Calculated properties

Task: estimate the RPBE on r²SCAN+rVV10 geometries result for a short-circuited Ru(0001)/Hf₀.₅Zr₀.₅O₂(111)/Ru(0001) capacitor with a polar Pca2_1 film (6 cation planes thick, ordered alloy, hcp Ru strained to fit the film, abrupt single-domain model, polarization counted from cubic fluorite, with La in place of all the outermost cations and 1/2 O removed for each outermost cation at its top interface, polarized toward the top interface) (remark: not checked against measurements).
Answer: out-of-plane internal field E_int in the film (positive if parallel to the polarization) 3.0 MV/cm

Q: What does r²SCAN+rVV10 give for a shorted capacitor of tetragonal (P4mm) PbTiO3 (001) between VN(001) electrodes (17 cation planes thick, ending in TiO2, rock-salt VN strained to fit the film, abrupt single-domain model) (remark: not checked against measurements; the electrode is strained by up to 5.3%; sensitive to the k-mesh; carriers spilled into the film in r2SCAN+rVV10, so barriers and fields reflect a pinned band edge, not the interface)?
A: The out-of-plane internal field E_int in the film (positive if parallel to the polarization) is -1.8 MV/cm.

Task: estimate the r²SCAN+rVV10 result for a parallel-plate capacitor of wurtzite-type GaN(0001) with both Ni(111) plates grounded (8 cation layers, fcc nickel pseudomorphic to the film, single ferroelectric domain, abrupt junctions) (remark: not checked against measurements).
Answer: out-of-plane internal field E_int in the film (positive if parallel to the polarization) 2.9 MV/cm

Task: estimate the RPBE on r²SCAN+rVV10 geometries result for a shorted capacitor of polar (Pca21) Hf0.5Zr0.5O2 (001) between Rh(110) electrodes (8 cation planes thick, ordered alloy, fcc Rh strained to fit the film, abrupt single-domain model, polarization counted from cubic fluorite) (remark: not checked against measurements).
Answer: out-of-plane internal field E_int in the film (positive if parallel to the polarization) 0.6 MV/cm

Q: What does PBEsol on r²SCAN+rVV10 geometries give for a short-circuited capacitor of tetragonal P4mm KNbO₃(001) with Ni-terminated NiAl(001) electrodes (monodomain ferroelectric of 17 cation planes with NbO₂ terminations, CsCl-type NiAl epitaxially strained to it, atomically sharp interfaces) (remark: not checked against measurements; sensitive to the k-mesh; carriers spilled into the film in r2SCAN+rVV10, so barriers and fields reflect a pinned band edge, not the interface)?
A: The out-of-plane internal field E_int in the film (positive if parallel to the polarization) is -1.1 MV/cm.

Q: What does PBEsol on r²SCAN+rVV10 geometries give for ferroelectric orthorhombic (Pca2_1) Hf₀.₅Zr₀.₅O₂(001) sandwiched between short-circuited Co-terminated CoSi₂(001) electrodes (ordered alloy slab spanning 8 cation planes, fluorite-phase CoSi₂ constrained to the film's in-plane lattice, one domain, abrupt interfaces, polarization defined against cubic fluorite) (remark: not checked against measurements; the electrode is strained by up to 5.1%)?
A: The out-of-plane internal field E_int in the film (positive if parallel to the polarization) is 6.1 MV/cm.

Task: estimate the LDA on r²SCAN+rVV10 geometries result for an MFM capacitor at 0 V (ferroelectric: tetragonal P4mm BaTiO₃ (001), both electrodes: Pt (001)) (single-domain BaO-terminated slab at -2% biaxial misfit strain, 17 cation layers thick, fcc Pt constrained to the slab's in-plane lattice, abrupt contacts) (remark: not checked against measurements; a band edge may be pinned at the Fermi level).
Answer: out-of-plane internal field E_int in the film (positive if parallel to the polarization) 1.1 MV/cm

Q: What does r²SCAN+rVV10 give for a short-circuited Nb(110)/HfO₂(001)/Nb(110) capacitor with a polar Pca2_1 film (single-domain ferroelectric 8 cation planes thick, misfit taken up by straining bcc Nb, abrupt interfaces, taking P = 0 for cubic fluorite) (remark: not checked against measurements)?
A: The out-of-plane internal field E_int in the film (positive if parallel to the polarization) is 1.3 MV/cm.

Q: What does LDA on r²SCAN+rVV10 geometries give for a short-circuited Ir(110)/Hf₀.₅Zr₀.₅O₂(001)/Ir(110) capacitor with a polar Pca2_1 film (tFE = 8 cation layers, ordered alloy, Ir (FCC) strained to match the FE, single domain, abrupt metal/FE interfaces, P = 0 for cubic fluorite) (remark: not checked against measurements)?
A: The out-of-plane internal field E_int in the film (positive if parallel to the polarization) is 0.5 MV/cm.

Q: What does LDA on r²SCAN+rVV10 geometries give for a short-circuited Mo(110)/Hf₀.₅Zr₀.₅O₂(001)/Mo(110) capacitor with a polar Pca2_1 film (8 cation planes thick, ordered alloy, bcc Mo strained to fit the film, abrupt single-domain model, polarization counted from cubic fluorite, with 1 O added for each outermost cation at its top interface, polarized away from the top interface) (remark: not checked against measurements)?
A: The out-of-plane internal field E_int in the film (positive if parallel to the polarization) is -2.7 MV/cm.

Q: What does LDA on r²SCAN+rVV10 geometries give for a shorted capacitor of tetragonal (P4mm) PbTiO3 (001) between TiN(001) electrodes (17 cation planes thick, ending in PbO, rock-salt TiN strained to fit the film, abrupt single-domain model) (remark: not checked against measurements; the electrode is strained by up to 8.1%; carriers spilled into the film in r2SCAN+rVV10, so barriers and fields reflect a pinned band edge, not the interface)?
A: The out-of-plane internal field E_int in the film (positive if parallel to the polarization) is 0.1 MV/cm.

Task: estimate the LDA on r²SCAN+rVV10 geometries result for a parallel-plate capacitor of wurtzite-type Al₀.₆₇Sc₀.₃₃N(0001) with both Ta(110) plates grounded (8 cation planes thick, ordered alloy with zigzag chains of the rarer cation, bcc Ta strained to fit the film, single domain) (remark: not checked against measurements; the electrode is strained by up to 5.2%; an interface reacted).
Answer: out-of-plane internal field E_int in the film (positive if parallel to the polarization) 0.3 MV/cm